{"formula": "Pca2₁ ZrO2 with 12.5% Gd on cation sites, compensated by vacancies on 3.12% of O sites", "case": "σ = 0, Zr28Gd4O62 SQS (one configuration), monodomain, direction 1 = longest axis, direction 3 = +P defined from the fluorite structure", "xc": "r²SCAN+rVV10", "remark": "not checked against measurements; a more distorted form of the stress-free polar phase is lower", "piezoelectric constant d33 [pm/V]": -2.4, "piezoelectric constant d31 [pm/V]": 1.8, "piezoelectric constant d32 [pm/V]": -3.1, "piezoelectric constant d15 [pm/V]": 0.6, "piezoelectric constant d24 [pm/V]": 12.1, "piezoelectric constant d33,f of a clamped film (along c) [pm/V]": -2.98}
{"formula": "perovskite CaTiO3", "case": "(110) film at +2% biaxial strain, space group Pna21, pseudocubic axes a ≤ b", "xc": "r²SCAN+rVV10", "remark": "not checked against measurements", "mean polar displacement of Ti along a [Å]": 0.000, "mean polar displacement of Ti along b [Å]": 0.000, "mean polar displacement of Ti along c [Å]": 0.098}
{"formula": "the gas-phase dissociative electron attachment e⁻ + Si(OH)(OtBu)3 → Si(OH)(OtBu)2⁻ + OtBu", "xc": "PBE0-D3(BJ)//ωB97X-D3(BJ)", "remark": "not checked against measurements", "thermochemical threshold energy at 0 K [eV]": 3.96}
{"formula": "Ca3Sn2O7 member of the Ruddlesden-Popper homologous series", "case": "stress-free crystal, space group 36 (Cmc21), undistorted RP cell directions, a no longer than b", "xc": "PBEsol on r²SCAN+rVV10 geometries", "remark": "not checked against measurements", "mean Born effective charge of O along a [e]": -2.23, "mean Born effective charge of O along b [e]": -2.23, "mean Born effective charge of O along c [e]": -2.14}
{"formula": "bare W(110)", "case": "reaction Mo(NtBu)2(NMe2)2 → Mo(NtBu)2(NMe2)* + NMe2* (Mo(NtBu)2(NMe2)2 = bis(tert-butylimido)bis(dimethylamido)molybdenum) at a full inhibitor layer of trimethoxy(propyl)silane (bound by Si(nPr)(OMe)3 → SiC5H13O2* + CH2O* + ½ H2; 2.0 per nm²), less one molecule per cell,, 1.48 nm² cell", "xc": "r²SCAN+rVV10", "remark": "an unconfirmed saddle; the reference layer relaxed to a lower form", "reacting Mo-N distance at the transition state [Å]": 2.47, "reacting Mo-W distance at the transition state [Å]": 3.03, "reacting N-W distance at the transition state [Å]": 2.25}
{"formula": "the gas-phase reaction Si(NH2)(NMe2)3 → Si(NH2)(NMe2)2 + NMe2", "xc": "ωB97M(2)//PBE0-D3(BJ)", "remark": "not checked against measurements", "bond dissociation enthalpy at 298 K [kJ/mol]": 420.7}
{"formula": "C11b-MoSi2 (103)[010] STGB with interstitial H", "case": "area per solute atom of 0.99 nm²", "xc": "RPBE", "remark": "not checked against measurements", "Rice-Wang change in the work of separation per solute atom (negative if embrittling) (solute at its most stable site on either fracture surface) [eV]": -1.31}
{"formula": "amorphous SiO2 with 4.1 OH per nm²", "case": "inhibitor layer of p-toluidine (bound by toluidine + OH* → C7H8N* + H2O), 1.45 nm² cell", "xc": "r²SCAN+rVV10", "remark": "this method missed its lab check on layers' densities and losses; one patch of a glass that a learned potential made; the slab has a lower form; this layer may not form", "reaction energy per added molecule (from 0 to 0.7 per nm²) [eV]": 0.06, "reaction energy per added molecule (from 0.7 to 1.4 per nm²) [eV]": 0.12, "reaction energy per added molecule (from 1.4 to 2.1 per nm²) [eV]": 0.13, "reaction energy per added molecule (from 2.1 to 2.8 per nm²) [eV]": 0.25}
{"formula": "amorphous In-Ga oxide (In:Ga = 3:1)", "case": "O atom (bonded to 3 In; to 4 In without the defect; 1.84 Å from the defect) at interstitial H (charge +1; as a hydroxyl; nearest metals In at 2.6 Å, In at 2.7 Å, In at 2.8 Å, In at 2.9 Å and In at 3.0 Å)", "xc": "LAK on r²SCAN geometries", "remark": "such values missed their lab check; a learned potential made the glass; includes a lasting rearrangement of the glass", "quadrupole coupling C_Q of ¹⁷O [MHz]": 4.09}
{"formula": "CHC adsorbed on Rh(111) with an O precoverage of 7.9 nm⁻²", "case": "periodic surface cell of 1.01 square nanometres", "xc": "rev-vdW-DF2", "remark": "the layer rearranges into a higher form than its reference, and a lower one may exist; the search may have missed a lower arrangement of the layer", "net Bader charge on the adsorbate [e]": -0.35, "work function change on adsorption [eV]": -0.35, "highest harmonic wavenumber of the adsorbate [cm-1]": 3150}
{"formula": "nickel monoaluminide (NiAl)", "sg": "Pm-3m", "case": "unsupported (111) film with a thickness of 0.74 nm, made, atomic layers: 9, termination: Al on both faces", "xc": "RPBE on rescaled r²SCAN geometries", "remark": "not checked against measurements", "excess energy over the bulk crystal (0 K, surplus atoms referred to Al metal) [eV/atom]": 0.284, "excess energy per nominal surface area (0 K, surplus atoms referred to Al metal) [J/m²]": 1.39}
{"formula": "elementary step HCOOH* → HCOO* + H* on Cl-covered Mo(110) with 5.3 preadsorbed Cl atoms per nm²", "case": "periodic surface cell of 1.12 square nanometres", "xc": "RPBE//rev-vdW-DF2", "remark": "the barrier may be too high, as the path starts above the reactants' lowest state; the layer rearranges into a higher form than its reference, and a lower one may exist; any barrier to entering the layer is left out", "energy of the transition state relative to the gas-phase reactant [eV]": 0.38}